Computed values

Formula; Symmetry; Case; Functional; Remark; Result
ordered Ga0.5Al0.5Sb(010); Cm; 8.4 Å film; PET-MAD-S 1.6 (machine-learned potential); -; surface energy per unit area 0.49 J/m2
ordered GaSe0.5S0.5; P3m1; two-dimensional (2D) nanosheet, 2 layers; PBE+D3(BJ); doubtful; conduction band minimum below the vacuum level 4.27 eV
HfSeTe; P3m1; two-dimensional (2D) nanosheet, 5 layers; DFT-PBE; doubtful: it includes the strain energy of another functional's geometry; cleaving energy -0.06 J/m2
HfTiN2; Pmmn; neutral N vacancy (next to 2 Hf and 4 Ti), 32-atom cell, from the pure elements; DFT-PBE; doubtful: it includes the strain energy of another functional's geometry; formation enthalpy 3.43 eV
AlGa4P2As3; Cm; -; PBE0; -; calculated VBM–CBM gap 2.69 eV
ordered SnS0.5Se1.5; Pm; two-dimensional (2D) nanosheet, 3 layers; PBE+D3(BJ); -; cleaving energy 0.36 J/m2
Sn2AuCu5; Amm2; -; DFT (r2SCAN); -; mean density of states in a window of roughly ±0.4 eV centred on EF 0.259 states/eV per atom
ordered MoSe1.25S0.75; Cm; -; r2SCAN+rVV10; -; calculated VBM–CBM gap 0.97 eV